SmHo<sub>2</sub>Ni<sub>2</sub> (space group C2/m, monoclinic), H<sub>i</sub> defect by DFT-r2SCAN (remark: 4f moments left out) => H–host binding energy for a single guest atom 0.93 eV, ΔV on adding one H atom 3.2 Å^3, change in the cell's net magnetic moment due to a single hydrogen interstitial -1.32 Bohr magnetons
KVO<sub>2</sub>(OH)<sub>2</sub> (potassium dihydrogen orthovanadate) (space group P2<sub>1</sub>, monoclinic) by DFT-r2SCAN => volume 13.6 A^3/atom
silicon-doped BP with a dopant concentration of 10^19.9 cm⁻³, grown at 1100 °C and anion share 0 by our DFT code (r2SCAN) => log10 of the hole concentration in cm⁻³ 19.90, thermal ionisation energy of the acceptor 0.0762 eV, log₁₀ solid solubility (cm⁻³) 19.48, supersaturation of the dopant 0.229 eV
B-doped Si (10^19.15 cm⁻³) grown at 1200 °C by VASP (PBEsol with hybrid band edges) (remark: in holes, at the solubility limit) => log10 of the doping limit in cm⁻³ 19.95